Computed values

According to HSE, KRbMgZn$_{2}$Se$_{4}$ (space group Cm) has a calculated band gap of 2.91 eV.
According to GGA-PBEsol, CrMoNi$_{10}$ (space group I4/mmm) has a formation enthalpy of 0.00 eV per atom.
At the HSE level, Pd$_{3}$In (space group Pm$\bar{3}$m) (uniaxially strained by +1.6% along [110]) shows an atomic volume of 16.1 Å³ per atom.
According to r²SCAN, Lu$_{3}$AgO$_{6}$ (space group P2/m) has a theoretical density of 9.415 g/cc, a ⟨d$_{NN}$⟩ of 2.080 Å, a lattice parameter along the a axis of 3.525 Å, a lattice parameter b of 5.439 Å, a lattice parameter c of 6.858 Å and a lattice parameter β (conventional cell) of 102.2 degrees.